Computed values

[r2SCAN] anatase (titanium dioxide): directional harmonic mean hole mass ⟨1/mh*⟩⁻¹ = 1.461 m_e [measured: hole mass = 0.8 m_e (anatase)]
[PBE] tetragonal MgLu2TiO6 (space group P4/mmm, tetragonal), at the lattice parameters of MgLa2TiO6: directional harmonic mean hole mass ⟨1/mh*⟩⁻¹ = 1.338 m_e
[PBEsol] cubic CaTi2SnO6 (space group Fm-3m, cubic) (remark: doubtful): directional harmonic mean hole mass ⟨1/mh*⟩⁻¹ = 0.651 m_e
[PBEsol] cubic BaSrZrTiO6 (space group F-43m, cubic) (remark: doubtful): directional harmonic mean hole mass ⟨1/mh*⟩⁻¹ = 1.160 m_e
[r2SCAN] Zn2SSe (space group Cm), +1% biaxial strain in the (100) plane, other dimensions held: directional harmonic mean hole mass ⟨1/mh*⟩⁻¹ = 0.340 m_e
[PBE] trigonal ScInGa2O6 (space group P-3m1, trigonal), sheared by +4.5% between the [0001] and [1-100] axes: directional harmonic mean hole mass ⟨1/mh*⟩⁻¹ = 1.838 m_e, strain-induced change in total energy = 6.959 meV/atom, σ_shear = 4.230 GPa
[PBEsol] cubic strontium titanate (space group Pm-3m, cubic), at the lattice parameters of SrHfO3 (remark: doubtful): directional harmonic mean hole mass ⟨1/mh*⟩⁻¹ = 1.266 m_e
[r2SCAN] monoclinic Ge2ZrTiO8 (space group P2, monoclinic), (001) in-plane biaxial strain of +0.75% (remark: doubtful): directional harmonic mean hole mass ⟨1/mh*⟩⁻¹ = 2.852 m_e
[optB88-vdW] In2GaAlO6 (space group R3), +1% uniaxial strain along [0001]: directional harmonic mean hole mass ⟨1/mh*⟩⁻¹ = 1.681 m_e
[PBEsol] rhombohedral Ge2HfZrO6 (space group R3m, rhombohedral): directional harmonic mean hole mass ⟨1/mh*⟩⁻¹ = 1.453 m_e
[PBEsol] hexagonal Tl3ClBr2 (space group P-6m2, hexagonal), (0001) in-plane biaxial strain of -1.2%: directional harmonic mean hole mass ⟨1/mh*⟩⁻¹ = 0.414 m_e
[PBEsol] In3SbS3 (space group R3c): directional harmonic mean hole mass ⟨1/mh*⟩⁻¹ = 0.703 m_e
[LDA] Li2TaOF5 (space group P31): directional harmonic mean hole mass ⟨1/mh*⟩⁻¹ = 3.210 m_e
[PBEsol] hexagonal cadmium telluride (space group P6_3mc, hexagonal), -1% axial strain in the [1-100] direction: directional harmonic mean hole mass ⟨1/mh*⟩⁻¹ = 0.166 m_e, strain-induced change in total energy = 0.458 meV/atom, σ (uniaxial, tension positive) = -0.391 GPa [measured: unstrained CdTe (zincblende, F-43m): hole mass = 0.66 m_e]
[r2SCAN+rVV10] orthorhombic lead(II) oxide (space group Cmce, orthorhombic) (remark: doubtful): directional harmonic mean hole mass ⟨1/mh*⟩⁻¹ = 1.918 m_e
[r2SCAN] LuAl3O6 (space group R3), -1.6% uniaxial strain along [1-100] (remark: doubtful): directional harmonic mean hole mass ⟨1/mh*⟩⁻¹ = 2.443 m_e
[PBE] monoclinic Sc3In2N5 (space group C2/m, monoclinic): directional harmonic mean hole mass ⟨1/mh*⟩⁻¹ = 0.447 m_e, Hill shear modulus = 112.6 GPa, Young's modulus (Voigt–Reuss–Hill average) = 279.9 GPa
[PBE] rhombohedral NaLiTaVO6 (space group R3, rhombohedral), (11-20) in-plane biaxial strain of -2.4% (remark: doubtful): directional harmonic mean hole mass ⟨1/mh*⟩⁻¹ = 3.709 m_e
[r2SCAN] CdZnSi2O6 (space group R3), +3% biaxial strain in the (0001) plane (remark: doubtful): directional harmonic mean hole mass ⟨1/mh*⟩⁻¹ = 2.735 m_e
[optB88-vdW] tetragonal Pb2TiSnO6 (space group P4/mmm, tetragonal), at the lattice parameters of Ba2TiSnO6: directional harmonic mean hole mass ⟨1/mh*⟩⁻¹ = 1.473 m_e
[PBE] orthorhombic MgPb2S2Se (space group Imm2, orthorhombic), (100) in-plane biaxial strain of +0.5% (remark: doubtful): directional harmonic mean hole mass ⟨1/mh*⟩⁻¹ = 0.345 m_e
[r2SCAN+rVV10] W3MoSSe7 (space group P3m1), -1% biaxial strain in the (0001) plane: directional harmonic mean hole mass ⟨1/mh*⟩⁻¹ = 1.045 m_e
[GLLB-SC] As4Se3S3, sheet: directional harmonic mean hole mass ⟨1/mh*⟩⁻¹ = 0.530 m_e
[PBEsol] rhombohedral HfSi2N4 (space group R3m, rhombohedral) (remark: doubtful): directional harmonic mean hole mass ⟨1/mh*⟩⁻¹ = 1.201 m_e